DFT results

Calculations on the reaction O-H* + HfCl4 → O-HfCl3* + HCl at a full inhibitor layer of butanethiol (bound by BuSH + OH* → C4H9S* + H2O; 3.8 per nm²), less one molecule per cell, on hydroxylated m-HfO2(-111) (2.3 terminal OH/nm², 2.3 bridging OH/nm²) (1.31 nm² cell) with HSE06-D3(BJ)//r2SCAN+rVV10 (remark: not checked against measurements) yield a reaction energy from the separated reactants to the adsorbed products of -1.67 eV and an E(separated products) − E(separated reactants) of -1.26 eV.
Calculations on the reaction N-H* + RuCp2 → N-Ru(C5H5)* + CpH (RuCp2 = bis(cyclopentadienyl)ruthenium) on TiN(111) with NH adsorbed at full coverage in the would-be N positions of the next layer (0.93 nm² cell) with optB88-vdW//r2SCAN+rVV10 (remark: not checked against measurements) yield an E(separated products) − E(separated reactants) of 0.68 eV.
With rev-vdW-DF2//r2SCAN+rVV10, we obtain for the reaction Mo(MeCp)(CO)2(NO) → Mo(MeCp)(CO)(NO)* + CO (Mo(MeCp)(CO)2(NO) = dicarbonyl(methylcyclopentadienyl)(nitrosyl)molybdenum) at a full inhibitor layer of acetic acid (bound by AcOH + OH* → C2H3O2* + H2O; 3.4 per nm²), less one molecule per cell, on amorphous SiO2 surface bearing 4.1 OH groups per nm² (1.45 nm² cell) (remark: not checked against measurements; one patch of a glass that a learned potential made; the slab has a lower form) a reaction energy from the separated reactants to the adsorbed products of 1.15 eV and an E(separated products) − E(separated reactants) of 1.25 eV.
With optB88-vdW//r2SCAN+rVV10, we obtain for the reaction Ru(PhEt)(Et-chd) → Ru(PhEt)* + Et-chd* (Ru(PhEt)(Et-chd) = (1-ethyl-1,4-cyclohexadiene)(ethylbenzene)ruthenium) at a full inhibitor layer of pyridine (bound by pyridine → C5H4N* + ½ H2; 4.7 per nm²), less one molecule per cell, on bare Cu(111) slab (1.48 nm² cell) (remark: not checked against measurements; the inhibitors move aside, over an unknown barrier) a reaction energy from the separated reactants to the adsorbed products of -0.14 eV.